| Crystal | System | Theory | Remark | Result |
|---|---|---|---|---|
| reaction Al(CH3CH(CH2)CH3)* + H* → Al* + CH3CH(CH3)CH3* on Al/Cu-terminated η2-CuAl(001) (axes b < c < a) | - | harmonic transition-state theory on optB88-vdW//rev-vdW-DF2 | the same calculation in rev-vdW-DF2 missed its lab check on barriers; a lower minimum lies just before the saddle | log10 of the forward rate constant in s⁻¹ (200 °C, per site at unit coverages) -2.0; log10 of the forward rate constant in s⁻¹ (300 °C, per site at unit coverages) 0.6; log10 of the forward rate constant in s⁻¹ (400 °C, per site at unit coverages) 2.4 |
| aluminum-assisted abstraction MoCl4* + Al* → MoCl3* + AlCl* on Mo(110) precovered with 14.3 Al per nm² | 1.12 nm² surface supercell | harmonic transition-state theory on r2SCAN+rVV10//rev-vdW-DF2 | the same calculation in rev-vdW-DF2 missed its lab check on clean surfaces' barriers; it may split as it lands; the barrier may be too low, as DFT didn't follow the whole path; may be too fast, as any rise to the separated fragments isn't counted | log10 of the forward rate constant in s⁻¹ (200 °C, per site at unit coverages) 4.9; log10 of the forward rate constant in s⁻¹ (300 °C, per site at unit coverages) 6.4; log10 of the forward rate constant in s⁻¹ (400 °C, per site at unit coverages) 7.4 |
| the reaction Al(C2H5)2(acac)* → Al(C2H5)2* + acac* on Al/Ru-terminated RuAl(110) | acac: acetylacetonate | harmonic transition-state theory on optB88-vdW//rev-vdW-DF2 | the same calculation in rev-vdW-DF2 missed its lab check on barriers | log10 of the forward rate constant in s⁻¹ (200 °C) 6.5; log10 of the forward rate constant in s⁻¹ (300 °C) 7.7; log10 of the forward rate constant in s⁻¹ (400 °C) 8.6; log10 of the backward rate constant in s⁻¹ (300 °C, per site at unit coverages) 12.6; log10 of the reaction probability per collision from the gas (300 °C) 0.0 |
| dissociation of Nb(CH3)3Cl2* into Nb(CH3)3Cl* and Cl* on the Si-terminated NbSi2(10-12) surface precovered with 13.7 Si atoms/nm² | 1.53 nm² surface supercell | harmonic transition-state theory on RPBE//rev-vdW-DF2 | an adsorbed state may be short-lived; a ligand has nearly left the adsorbed molecule; the layer has a lower arrangement that the search missed; the barrier may be too high, as the path starts above the reactants' lowest state; may be too fast, as any rise to the separated fragments isn't counted; the reactant is unbound in this method, so this means little | log10 of the forward rate constant in s⁻¹ (200 °C) 0.0; log10 of the forward rate constant in s⁻¹ (300 °C) 2.0; log10 of the forward rate constant in s⁻¹ (400 °C) 3.4 |